Computed values

At the BLYP level, CrB$_{4}$ (space group Immm) shows a density of states within about 0.2 eV of the Fermi level of 0.104 states/eV per atom.

At the r2SCAN meta-GGA level, rock-salt ZrN (1 1 0) (space group Fm$\bar{3}$m) (9.7 Å film) shows a density of states within about 0.2 eV of the Fermi level of 0.363 states/eV per atom.

At the optB86b-vdW level, B1 CdO (0 0 1) (7.2 Å film) shows a density of states within about 0.2 eV of the Fermi level of 0.075 states/eV per atom.

According to DFT (PBEsol), a (110) surface slab of Zr$_{2}$PdZn (about 10 Å thick, with Co for the outermost Pd) has a density of states within about 0.2 eV of the Fermi level of 1.190 states/eV per atom.

At the r2SCAN meta-GGA level, TiAl$_{2}$ (space group Cmcm) shows a density of states within about 0.2 eV of the Fermi level of 0.659 states/eV per atom.

At the DFT (PBEsol) level, TiMo (0 1 0) (space group Cmmm) (11.7 Å film) shows a density of states within about 0.2 eV of the Fermi level of 1.222 states/eV per atom.

At the DFT (PBE) level, tetragonal WSi$_{2}$ (1 0 0) (8.1 Å film) shows a density of states within about 0.2 eV of the Fermi level of 0.583 states/eV per atom.

According to DFT (PBE), GaAl2 (space group C2/m) has a density of states within about 0.2 eV of the Fermi level of 0.387 states/eV per atom.

According to PBE+D3(BJ), S (0 0 1) (space group Cmmm) (10.3 Å film) has a density of states within about 0.2 eV of the Fermi level of 0.452 states/eV per atom.

At the DFT (PBEsol) level, Ta$_{2}$TiC$_{3}$ (0 0 1) (space group Immm) (9.4 Å film) shows a density of states within about 0.2 eV of the Fermi level of 0.336 states/eV per atom.

At the DFT (PBEsol) level, YCu2Er (space group Fm-3m) shows a density of states within about 0.2 eV of the Fermi level of 1.592 states/eV per atom, a mean Fermi velocity of 1.840 10⁵ m/s, a spin polarisation near the Fermi level of -61.51 % and a largest spin moment on one atom of 2.529 μB.

At the LDA (VWN) level, GaAl (space group Aem2) shows a density of states within about 0.2 eV of the Fermi level of 0.170 states/eV per atom.

At the DFT (PBE) level, MoN (10$\bar{1}$0) (space group P6$_{3}$/mmc) (9.9 Å film) shows a density of states within about 0.2 eV of the Fermi level of 0.523 states/eV per atom.

At the WC level, Au (space group Im-3m) shows a density of states within about 0.2 eV of the Fermi level of 0.281 states/eV per atom and a mean Fermi velocity of 14.08 10⁵ m/s.

At the DFT-LDA level, rock-salt GeC (space group Fm$\bar{3}$m) shows a density of states within about 0.2 eV of the Fermi level of 0.428 states/eV per atom and a mean Fermi velocity of 6.998 10⁵ m/s.

At the DFT (PBEsol) level, the (0001) surface of hcp Ru (space group P63/mmc) (12.9 Å film) shows a density of states within about 0.2 eV of the Fermi level of 0.965 states/eV per atom.

According to DFT (PBEsol), Ni$_{2}$GeSi (1 0 0) (space group P2$_{1}$) (9.2 Å film) has a density of states within about 0.2 eV of the Fermi level of 0.374 states/eV per atom.

According to LDA (VWN), HfZrC$_{2}$ (1 1 0) (space group P4/mmm) (4.7 Å film) (remark: doubtful) has a density of states within about 0.2 eV of the Fermi level of 0.083 states/eV per atom.

At the DFT (PBEsol) level, Ca$_{2}$CuO$_{3}$ (0 1 0) (space group Immm) (3.8 Å film) shows a density of states within about 0.2 eV of the Fermi level of 0.589 states/eV per atom.

At the DFT (PBEsol) level, TiRuNiAl (1 1 0) (space group P4mm) (6.4 Å film) shows a density of states within about 0.2 eV of the Fermi level of 0.484 states/eV per atom.

At the DFT (PBE) level, η2-AlCu (1 0 0) (space group C2/m) (15.9 Å film) shows a density of states within about 0.2 eV of the Fermi level of 0.261 states/eV per atom.

At the DFT (PBE) level, TiPtGe$_{2}$ (space group Pmc2$_{1}$) shows a density of states within about 0.2 eV of the Fermi level of 0.599 states/eV per atom.

According to DFT (PBE), alpha′-Ag$_{3}$In (1 1 1) (space group Pm$\bar{3}$m) (7.2 Å film) (remark: doubtful) has a density of states within about 0.2 eV of the Fermi level of 0.497 states/eV per atom.

According to DFT-LDA, NbWS4 (space group Cm) has a density of states within about 0.2 eV of the Fermi level of 0.451 states/eV per atom.